cubic MgLaZnIn intermetallic (space group #216), (110) surface, d_slab = 12.8 Å by DFT-r2SCAN -> work function Φ 3.7 eV
Sc2SiS, (11-20) slab, t_film ≈ 7 Å, surface ∥ parent {110}_cubic, outermost Sc → In by DFT-HSE06 (remark: doubtful) -> work function Φ 4.1 eV
tetragonal MoPt5Cu4 intermetallic (space group #123), (110) surface, d_slab = 7.8 Å by DFT-HSE06 -> work function Φ 5.0 eV
TiAl2 (space group Pmmn), (100) surface, 4.6 Å film by r²SCAN+rVV10 -> work function Φ 3.9 eV